First-principles data

HSE06 ΔSCF on r2SCAN+rVV10 geometries run on hydroxylated α-Al2O3(0001) (15.3 bridging OH/nm²), surface Al atom (bonded to 5 O; 1.4 Å below the adsorbate-free surface's top heavy atom) beside the adsorbed product of the step OH* + EtSH → SEt* + H2O, coverage 0.73 per nm² (remark: its lab check passed, but had no case like this; its calibration, in a metal, may not carry over; the product may have lower forms) finished: aluminum 2p3/2 ionisation energy referred to the adsorbate-free surface's vacuum level after calibration against a single measured line = 77.87 eV